Simulation summary

- Ga2O3 in the amorphous phase, O atom (bonded to 3 Ga; 2.51 Å from the defect) at an O vacancy holding one H (charge +1; as H on metal; the missing O was bonded to 3 Ga; nearest metals Ga at 1.7 Å, Ga at 2.0 Å, Ga at 2.0 Å, Ga at 2.9 Å and Ga at 3.1 Å): LAK on r²SCAN geometries (remark: such values missed their lab check; a learned potential made the glass) quadrupole coupling C_Q of ¹⁷O 6.47 MHz
- α-cristobalite SiO2(101) with 4.9 single silanols per nm², etch step (*O)SiF3 + HF(g) → *OH + SiF4(g) (HF breaking the last Si-O back bond, with a neighbouring group of the surface as the proton's relay; once the site has reacted with 2 HF), 1.63 nm² cell: transition-state theory on r²SCAN+rVV10 (remark: this method missed its lab check on barriers) log10 of the rate of crossing the barrier in s⁻¹ (from the gas at 1 Torr, per free site, 250 °C) -8.5, log10 of the rate of crossing the barrier in s⁻¹ (from the gas at 1 Torr, per free site, 600 °C) -4.9, log10 of the rate constant of crossing the barrier in s⁻¹ (from the adsorbed state, 25 °C) -16.7, log10 of the rate constant of crossing the barrier in s⁻¹ (from the adsorbed state, 250 °C) -5.1, log10 of the rate constant of crossing the barrier in s⁻¹ (from the adsorbed state, 600 °C) 1.0
- W in No. 229, freestanding 0.22 nm thick membrane with (110) surface orientation, made, 1 atomic layer, 300 K, current along [001]: PBEsol + non-self-consistent spin-orbit coupling on rescaled r²SCAN geometries (remark: not checked against measurements) ballistic conductance per width 9.14 G₀/nm, ballistic conductance per cross-sectional area 3.17 ×10¹⁵ S/m², ratio to the bulk's ballistic conductance per area 3.56, ratio to the bulk's conductivity (at the same constant relaxation time) 2.75
- N on O's site in amorphous In-Zn oxide (In:Zn = 1:2), at an O site originally bonded to Zn at 1.92 Å, Zn at 1.99 Å, Zn at 2.08 Å, In at 2.10 Å: HSE06 (relaxed in HSE06) (remark: a learned potential made the glass; not checked against measurements, and a related check on crystals missed; one site in one model) reaction energy of filling the O vacancy (negative if favourable) (from ½N2, charge 0 when empty and -1 when filled, Fermi level at the conduction band minimum) 1.17 eV, reaction energy of filling the O vacancy (negative if favourable) (from ½N2, charge +2 when empty and -1 when filled, Fermi level at the conduction band minimum) 1.40 eV
- hexagonal AlPdY, r2SCAN structure: DFT-HSE06 mean Fermi velocity 5.73 ×10⁵ m/s
- 2×1 Si(001) surface (clean except at the reaction site), band of the bend of GeH bonded to three Si (2 modes per cell) at the reacting site before the step H* + H* → H2(g) (at neighbouring atoms of two dimers in one row (Si-H and Ge-H)), 2.4 nm² cell: r²SCAN+rVV10 harmonic wavenumber (intensity-weighted mean) 563 cm-1, harmonic wavenumber with D in place of H 401 cm-1
- amorphous InGaZnO4 (cooled at 3 K/ps), O atom (neighbours In at 2.08 Å (which has 5 O), In at 2.12 Å (5 O), In at 2.17 Å (6 O); 2.54 Å from the defect) at an O vacancy holding two H (charge 0; as two H on metals; the missing O was bonded to 1 In, 1 Ga and 2 Zn; nearest metals Ga at 1.9 Å, Zn at 2.2 Å, In at 2.4 Å, Zn at 2.5 Å and Ga at 3.5 Å): HSE06 ΔSCF on r²SCAN geometries (remark: not checked against measurements; a learned potential made the glass) core-level O 1s binding-energy shift (relative to its element's mean in the defect-free film) -0.33 eV
- Al(N(CH3)2)2Cp adsorbed on Al-terminated Al3Ti(110): rev-vdW-DF2 shortest bond from adsorbate Al to surface Al 2.72 Å, shortest bond from adsorbate Al to surface Ti 2.87 Å, shortest bond from adsorbate N to surface Al 2.04 Å, Al-N bond length within the adsorbate 2.01 Å, longest C-N bond length within the adsorbate 1.48 Å, Al-C bond length within the adsorbate 2.19 Å
- Ru in No. 194, freestanding 1.49 nm thick membrane with (0001) surface orientation, made, 7 atomic layers, 300 K, current along [1-100]: PBEsol on rescaled r²SCAN geometries (remark: not checked against measurements) ballistic conductance per width (Fermi level shifted by -0.2 eV) 29.3 G₀/nm, ballistic conductance per width (Fermi level shifted by -0.1 eV) 31.2 G₀/nm, ballistic conductance per width (Fermi level shifted by +0.1 eV) 29.3 G₀/nm, ballistic conductance per width (Fermi level shifted by +0.2 eV) 29.3 G₀/nm
- clean α-Al2O3(0001) slab, N atom (in C6H18N3Zr; bonded to 2 C and Zr) of reacted ZrCp(NMe2)3 (split into C6H18N3Zr (on Al and O) and C5H5 (on Al)), coverage 0.73 per nm²: PBEsol ΔSCF on r²SCAN+rVV10 geometries (remark: its lab check passed, but had no case like this; other products may be lower) core-level N 1s binding energy (from the vacuum level of the adsorbate-free surface, calibrated to one measured line) 403.15 eV
- gaseous AsCl2(NCO), name: dichloro(isocyanato)arsine: ωB97M-V//ωB97X-D3(BJ) As 4p share of the extra electron's orbital in the relaxed anion 72 %, Cl 3p share of the extra electron's orbital in the relaxed anion 16 %, root-mean-square radius of the extra electron's orbital in the relaxed anion 1.9 Å
- AlNi in No. 221, freestanding 1.21 nm thick membrane with (110) surface orientation, made, 6 atomic layers, with 8.6 Cl atoms/nm² adsorbed in an ordered layer on the top face: RPBE on rescaled r²SCAN geometries (remark: not checked against measurements; the adsorbed atoms are so close that they probably repel and overlap) adsorption energy per Cl atom (against ½ Cl2, negative if bound, without zero-point energy) -1.33 eV
- reaction MoHCp2* → MoCp2* + H* on Si-terminated Mo3Si(110): harmonic transition-state theory on RPBE//rev-vdW-DF2 log10 of the forward rate constant in s⁻¹ (200 °C) 10.0, log10 of the forward rate constant in s⁻¹ (300 °C) 10.6, log10 of the forward rate constant in s⁻¹ (400 °C) 11.0, log10 of the backward rate constant in s⁻¹ (300 °C, per site at unit coverages) 13.1
- half-monolayer (2×1) phase of O in triply coordinated sites on Mo(110): PBEsol on r²SCAN+rVV10 geometries work function 5.16 eV
- F-43m InP host with beryllium incorporated at 1.56% of the indium lattice positions (3.1×10²⁰ cm⁻³), periodic array of neutral dopants, at the undoped r2SCAN+rVV10 lattice, no spin-orbit coupling: DFT-r2SCAN (remark: not checked against measurements) Fermi level below the valence band edge (undoped host with as many holes in rigid bands) 0.112 eV, density of states at the Fermi level (undoped host with as many holes in rigid bands) 4.2e+21 per eV per cm³
- Rh(CH2CHCH2)(ad) + O(ad) → Rh(ad) + CH2CH(CH2)O(ad) on Rh(211): rev-vdW-DF2 (remark: this method missed its lab check) activation barrier from the separately adsorbed reactants 1.91 eV
- the gas-phase dissociative ionization e⁻ + SiH2(nBu) → SiH2⁺ + nBu + 2 e⁻: PBE0-D3(BJ)//ωB97X-D3(BJ) (remark: not checked against measurements) thermochemical threshold energy at 0 K 11.69 eV
- reaction Nb(CH3NCH2)(N(CH3)2)* → Nb(N(CH3)2)* + CH3NCH2* on Si-terminated NbSi2(10-12): harmonic transition-state theory on RPBE//rev-vdW-DF2 (remark: the saddle has no imaginary mode on a rigid slab) log10 of the forward rate constant in s⁻¹ (200 °C) 3.1, log10 of the forward rate constant in s⁻¹ (300 °C) 4.9, log10 of the forward rate constant in s⁻¹ (400 °C) 6.3, log10 of the backward rate constant in s⁻¹ (300 °C, per site at unit coverages) 3.5
- PdSn in Pnma, r2SCAN structure, axes b < a < c: LAK + Boltzmann transport with a constant mean free path (remark: the same calculation in r2SCAN missed its lab check; a component's sign depends on the scattering that is assumed) ordinary weak-field Hall coefficient at 295 K (negative if electron-like) (field along a) 0.402 ×10⁻¹⁰ m³/C, ordinary weak-field Hall coefficient at 295 K (negative if electron-like) (field along b) -5.07 ×10⁻¹⁰ m³/C, ordinary weak-field Hall coefficient at 295 K (negative if electron-like) (field along c) 0.001 ×10⁻¹⁰ m³/C, ordinary weak-field Hall coefficient at 295 K (negative if electron-like) (averaged over directions) -1.56 ×10⁻¹⁰ m³/C
- monatomic O adsorbate on a slab of Co(0001) with H filling every fcc hollow, coverage 1.19 per nm², reacted: OH (with H from the surface, on Co): rev-vdW-DF2 (remark: not checked against measurements; other products may be lower) reactive adsorption energy from the gas (negative if exothermic) -4.95 eV
- monoclinic HfO2, (V_O + F_O) complex, charge 0, spin 1/2, on the O site with 4 Hf at a mean 2.20 Å and the O site with 3 Hf at a mean 2.08 Å, about C1 symmetry, nucleus: O with 4 Hf at 2.11 to 2.25 Å, 3.92 Å from the atom with the most spin: PBEsol on HSE06 geometries isotropic ¹⁷O hyperfine coupling a -3.67 MHz, axial ¹⁷O hyperfine coupling b (A∥ = a + 2b) -3.36 MHz, quadrupole coupling eQVzz/h of ¹⁷O -1.35 MHz, net spin on the atom (in its Voronoi cell) 0.048 electrons
- otherwise H-saturated Si(110), reaction GeH3* + H* → GeH2* + H2(g) (elimination from an adsorbed fragment; the group's H leaves with the other site's H) at two bonded surface atoms (Ge-GeH3 and Ge-H), 1.25 nm² cell: rev-vdW-DF2//r²SCAN+rVV10 (remark: not checked against measurements) reaction energy (to the separated products, at the best site found) 1.32 eV
- homogeneous gas-phase reaction of the Hf(N(CH3)2)4 precursor with SiH4 (silylated product Hf(N(CH3)2)3(SiH3), byproduct HN(CH3)2): transition-state theory with Eckart tunneling on PW6B95-D3(BJ)//ωB97X-D3(BJ) (remark: not checked against measurements) log10 of the rate constant in cm³ molecule⁻¹ s⁻¹ (100 °C, high-pressure limit) -27.5, log10 of the rate constant in cm³ molecule⁻¹ s⁻¹ (200 °C, high-pressure limit) -24.4, log10 of the rate constant in cm³ molecule⁻¹ s⁻¹ (300 °C, high-pressure limit) -22.4, log10 of the rate constant in cm³ molecule⁻¹ s⁻¹ (400 °C, high-pressure limit) -20.9
- otherwise clean Ge(001)-2×1 with one Sn atom at the other end of the first atom's dimer, reaction Cl* + H* → HCl(g) (recombinative desorption) at neighbouring atoms of two dimers in one row (Ge-Cl and Ge-H), 2.56 nm² cell: RPBE//r²SCAN+rVV10 (remark: not checked against measurements) reaction energy (to the separated products) 1.15 eV, reaction energy (to the adsorbed products, before desorption) 1.15 eV, desorption energy of the gaseous product 0.01 eV
- the reaction CHC(O)O* → CO2* + CH* on Cu(111): rev-vdW-DF2 C-C distance in the transition state (breaking bond) 2.14 Å, magnitude of the transition state's imaginary frequency (rigid slab) 345 cm-1, net Bader charge on the adsorbate in the transition state -0.85 e, zero-point correction to the forward barrier -0.06 eV
- the reaction cyclo[C(CHC)CCCHCH]* → cyclo[CCCCHCH]* + CHC* on Al-terminated RuAl(100): optB88-vdW//rev-vdW-DF2 (remark: not checked against measurements) reaction energy (each species adsorbed separately) 1.08 eV
- β-Si3N4, (H_i + C_Si) complex, charge 0, spin 1/2, about Cs symmetry, nucleus: Si with 4 N at 1.72 to 1.77 Å, 2.72 Å from the atom with the most spin, mean of 2 alike: DD-PBE0 on HSE06 geometries (remark: this charge is never the stable one; the isotropic part lacks core polarization) isotropic ²⁹Si hyperfine coupling a -27.2 MHz, axial ²⁹Si hyperfine coupling b (A∥ = a + 2b) -1.86 MHz
- the gas-phase dissociation W(OMe)⁺ → W⁺ + OCH3: ωB97M-V//ωB97X-D3(BJ) (remark: not checked against measurements) dissociation energy at 0 K 4.51 eV
- amorphous In-Ga-Zn oxide (In:Ga:Zn = 2:1:2), Ga atom (with a share of the trapped electrons; neighbours O at 1.86, 1.90 and 1.92 Å; nearest metal In at 2.59 Å; 2.45 Å from the defect) at interstitial H (charge -1; as a hydroxyl; nearest metals Zn at 2.3 Å, Ga at 2.5 Å, Ga at 2.5 Å, Zn at 2.6 Å and Zn at 2.8 Å): DFT-r2SCAN (remark: such values missed their lab check; a learned potential made the glass; metals trap two of the electrons, and in HSE06 such forms are almost never as stable as charge +1) quadrupole coupling C_Q of ⁷¹Ga -10.9 MHz, field-gradient asymmetry η 0.47
- a-In–Ga–Zn–O with cation ratio In:Ga:Zn = 1:1:2, Zn atom (bonded to 3 O; to 4 O without the defect; 2.91 Å from the defect) at an O vacancy holding two H (charge +2; as one H on metal and a hydroxyl; the missing O was bonded to 2 In and 2 Zn; nearest metals Zn at 1.8 Å, In at 2.1 Å, In at 2.4 Å, Zn at 3.0 Å and Ga at 3.4 Å): DFT-r2SCAN (remark: not checked against measurements; a learned potential made the glass; without the cell's charged background, about 0.2 eV higher per unit of positive charge; with the core hole its sign may differ) initial-state Zn 1s binding-energy shift (relative to its element's mean in the defect-free film) 0.21 eV, initial-state Zn 1s binding-energy shift (relative to the same atom without the defect) 0.81 eV
- vacuum-separated HfO2 (001) slab containing 6 cation planes and constructed from the non-centrosymmetric orthorhombic structure (space group Pca2_1), polar axis c, 1×2 cell, with 2 × (OH⁻ added on the positive face and H⁺ added on the negative face), doped with 1 Ta for Hf and 1 N for O per 52 Å² cell, dopants in the outermost cation layer at the polarization's positive face: LDA on r²SCAN+rVV10 geometries (remark: the same calculation in r2SCAN+rVV10 missed its lab check; includes a lasting rearrangement of the host) segregation energy from the film's middle (negative if favorable) -1.1 eV per Ta
- ZrN in No. 225, Al_Zr, rich limits set by the pure elements or spontaneous vacancies, ignoring other compounds: PBEsol on r²SCAN geometries (remark: not checked against measurements) solution energy (Zr-rich, Al from bulk Al) 2.02 eV, solution energy (N-rich, Al from bulk Al) -0.95 eV